Simulation summary

With r2SCAN, we obtain for an In atom (with a share of the trapped electrons; neighbours O at 2.12, 2.20, 2.30 and 2.44 Å; nearest metal Zn at 2.60 Å; 1.69 Å from the defect) at an O vacancy (charge 0; the missing O was bonded to 1 In, 1 Ga and 1 Zn; nearest metals Zn at 1.7 Å, In at 1.7 Å, Ga at 2.8 Å, In at 3.1 Å and Ga at 3.3 Å) in low-density a-InGaZnO4 model with ρ = 5.24 g·cm⁻³ (remark: a learned potential made the glass) a number of s electrons gained within the atom's sphere on introducing the defect of 0.16.
Calculations on a Ga atom (with a share of the trapped electrons; neighbours O at 1.82, 1.94 and 2.02 Å; nearest metal Zn at 2.34 Å; 2.41 Å from the defect) at interstitial H (charge -1; as a hydroxyl; nearest metals Ga at 2.4 Å, In at 2.7 Å, In at 2.7 Å, In at 2.8 Å and In at 2.8 Å) in amorphous In-Ga-Zn oxide (In:Ga:Zn = 2:1:1) with r2SCAN (remark: a learned potential made the glass; metals trap two of the electrons, and in HSE06 such forms are almost never as stable as charge +1) yield a number of s electrons gained within the atom's sphere on introducing the defect of 0.13.
Calculations on an In atom (with a share of the trapped electrons; neighbours O at 2.11, 2.12, 2.17 and 2.19 Å; nearest metal Ga at 2.91 Å; 2.16 Å from the defect) at an O vacancy (charge 0; the missing O was bonded to 2 In and 1 Ga; nearest metals Ga at 1.6 Å, In at 2.2 Å, In at 2.6 Å, Ga at 3.0 Å and In at 3.6 Å) in amorphous indium gallium oxide with an atomic In:Ga ratio of 3:1 with r2SCAN (remark: a learned potential made the glass) yield a number of s electrons gained within the atom's sphere on introducing the defect of 0.05.